Calculated properties

Crystal & Space group & Case & Functional & Remark & Result \\
\hline
tetragonal NbAs & No. 109 & freestanding 1.77-nm-thick (001)-oriented thin film, thickness: 12 atomic layers, surfaces: nonequivalent, top termination: Nb & RPBE on rescaled r2SCAN geometries & - & largest atomic magnetic moment 1.04 μB; lowest atomic magnetic moment (negative if opposed to the largest) -0.03 μB; net sum of the atomic magnetic moments (per 12-atom cell) 1.06 μB \\
loss of one Cl atom from adsorbed SiCl$_{2}$ to the surface, forming SiCl* and Cl*, on Si-terminated TiSi$_{2}$ (C54) (111) & - & - & r2SCAN+rVV10//rev-vdW-DF2 & not checked against measurements & reaction energy (each species adsorbed separately) 0.17 eV \\
InGaZnO$_{4}$ in the amorphous state & - & In atom (bonded to 5 O; 3.89 Å from the defect) at an O vacancy holding one H (charge -1; as H on metal; the missing O was bonded to 1 In, 1 Ga and 1 Zn; nearest metals In at 1.6 Å, Ga at 1.7 Å, Zn at 2.5 Å, Zn at 2.7 Å and Ga at 3.7 Å) & r²SCAN & such values missed their lab check, which had only other elements; a learned potential made the glass; metals trap two of the electrons, and in HSE06 such forms are almost never as stable as charge +1 & quadrupole coupling C_Q of ¹¹⁵In -162 MHz; field-gradient asymmetry η 0.62 \\
cubic Mo & No. 229 & foreign Cu atom on the (110) crystal face, surface: vicinal (5 4 $\bar{1}$), unreconstructed, step direction: [1$\bar{1}$1], terrace width: 11.5 Å, line density: 1 Cu per 8.1 Å of step, site: terrace center, top layer, substituting Mo & GGA-PBEsol & - & height above the unrelaxed terrace -0.12 Å; shortest Cu-Mo distance 2.64 Å \\
orthorhombic Ru$_{2}$Si & No. 62 & freestanding 0.62-nm-thick (001)-oriented thin film, atomic layers: 10, termination: Si on Ru (both faces), unrelaxed first interlayer spacing: 0.24 Å, temperature: 300 K, current direction: [100] & PBEsol + non-self-consistent spin-orbit coupling on rescaled r2SCAN geometries & not checked against measurements & ballistic conductance per width 4.89 G₀/nm; ballistic conductance per cross-sectional area 0.618 ×10¹⁵ S/m²; ratio to the bulk's ballistic conductance per area 1.26; ratio to the bulk's conductivity (at the same constant relaxation time) 1.44 \\
gaseous SnS2 & - & name: tin disulfide & ωB97X-D3(BJ) & - & Hirshfeld charge on the Sn atom 0.58 e; Hirshfeld charge on each S atom -0.29 e \\
hydrogenated amorphous silicon nitride (SiN:H) with 20% H (modelled as Si44N62H26) & - & reaction Si-H + H2S → Si-SH + H2 of one molecule with one Si-H bond, at one 1.47 Å bond picked for a low transition state, with the attacked Si bonded to 1 H and 3 N, and the leaving H to 1 Si & PBE0-D3(BJ) on r2SCAN+rVV10 geometries & the glass is a bond-switching model & calculated gap of the cell at Γ (before the molecule comes) 5.73 eV; calculated gap of the cell at Γ (with the molecule beside it, before it reacts) 5.83 eV; calculated gap of the cell at Γ (at the transition state) 5.41 eV; calculated gap of the cell at Γ (in the product) 5.63 eV \\
diamond cubic Si & - & vacancy–N defect pair (V$_{Si}$–N$_{Si}$), charge 0, spin 1/2, about Cs symmetry, nucleus: Si with 3 Si at 2.36 to 2.48 Å, 3.65 Å from the atom with the most spin, mean of 2 alike & HSE & the isotropic part lacks core polarization & isotropic ²⁹Si hyperfine coupling a -39.8 MHz; axial ²⁹Si hyperfine coupling b (A∥ = a + 2b) -2.46 MHz \\
H-terminated Ge(100)-(2×1) (one H per dimer atom) & - & ordered monolayer of the alkene C6H12 (Ge-H* + R-CH=CH2 → Ge-CH2CH2R*, R = butyl), 3.13 molecules/nm², 1 per cell & BEEF-vdW on rev-vdW-DF2 geometries & not checked against measurements & reaction energy per molecule (from the uncoated surface and the gas, negative if favourable) -1.35 eV \\
amorphous SiO2 with 4.1 OH per nm² & - & reaction O-H* + MoO2Cl2 → O-MoO2Cl* + HCl at a full inhibitor layer of (diethylamino)trimethylsilane (bound by SiMe3(NEt2) + H* → SiC3H9* + C4H11N; 2.8 per nm²), less one molecule per cell,, 1.45 nm² cell, gas at 10 Pa & transition-state theory on rev-vdW-DF2//r2SCAN+rVV10 & not checked against measurements; one patch of a glass that a learned potential made; the slab has a lower form; with estimated vibrations & Arrhenius activation energy of the reaction from the adsorbed state (400 °C) 0.75 eV; log10 of the rate constant of the reaction from the adsorbed state in s⁻¹ (400 °C) 7.6; log10 of the reverse rate constant in s⁻¹ (400 °C) 9.0; Arrhenius activation energy of desorption of the gaseous product (400 °C) 0.35 eV; log10 of the rate constant of desorption of the gaseous product in s⁻¹ (400 °C) 12.5; log10 of the reaction probability per collision (400 °C) -6.8 \\
gas-phase dissociative ionization e⁻ + HfCl4(NMe3) → HfCl4 + NMe3⁺ + 2 e⁻ & - & - & B2GP-PLYP-D3(BJ)//ωB97X-D3(BJ) & not checked against measurements & thermochemical threshold energy at 0 K 8.89 eV \\
single N-for-O substitution in an amorphous oxide with cation composition In:Ga:Zn = 3:2:1 & - & parent site O, CN = 3: Zn (2.01 Å), In (2.04 Å), In (2.10 Å) & HSE & a learned potential made the glass; not checked against measurements, and a related check on crystals missed; a single hole may be bound too weakly; one site in one model & transition level below conduction band (+1/0) 0.58 eV; transition level below conduction band (0/-1) 0.96 eV; transition level above valence band (+1/0) 1.60 eV; transition level above valence band (0/-1) 1.22 eV \\